Computed values

cubic lanthanum aluminum oxide, (001) plane strained biaxially by +1%, remaining dimensions unchanged by PBE (remark: doubtful) -> m$_h$* (harmonic average over directions) 0.913 m0
MgGaAlO$_4$ in Imma, #74 by GLLB-SC -> theoretical E$_g$ (direct) 6.948 eV
Ti$_5$FeSn$_3$ in P6$_3$/mcm, #193 by PBE -> formation energy per atom -0.4 eV atom⁻¹
Ba$_2$AgSb in Fm$\bar{3}$m, #225, [110], [001] shear strain component = +3.38% by AM05 (remark: without LO-TO splitting) -> highest Γ-point phonon frequency 100 1/cm
In3GaN4 in Pm, +3% uniaxial strain along [010] by HSEsol -> theoretical band gap 1.0 eV
Ta$_3$NbN$_4$O$_4$ in Cm, #8, (001) plane strained biaxially by +3%, remaining dimensions unchanged by mBJ (remark: doubtful) -> m$_h$* (harmonic average over directions) 1.409 m0
thortveitite-type zinc pyrovanadate, -1.2% uniaxial strain parallel to [100] by PBEsol -> m$_e$* 1.35 m0
Ba$_2$SrTi$_3$O$_9$ in P4mm, #99, +2.4% (001) biaxial strain by r²SCAN -> m$_e$* 0.66 m0
W$_4$Se$_7$Te in Pm, #6, -0.8% (001) biaxial strain by HSE06@PBE -> theoretical E$_g$ (direct) 1.514 eV
PbSi2 in P3m1 by LDA -> electronic DOS in a window of about ±0.4 eV centered on the Fermi energy 0.239 states/eV per atom
CoCdZn$_4$O$_6$ in R3, #146 by LDA -> D$_{calc}$ 6.109 g/cm³, average distance from each atom to its closest neighbor 1.954 Å, a 5.622 Å, lattice constant c 15.76 Å, average distance from the Co site to its 4 nearest neighbors 1.918 Å
Zr$_3$N$_2$O$_3$ in Cmc2$_1$, #36 by AM05 -> theoretical E$_g$ (direct) 2.777 eV